Task: estimate the r²SCAN result for As substituting for Hg (site 1 of 2) in Cd4Hg2SSe5 (R3) (1 in 4).
Answer: lattice constant a 7.484 Å, lattice constant c 21.33 Å, mean distance from the doped site to its 4 nearest neighbours 2.638 Å and change in volume per atom 0.967 %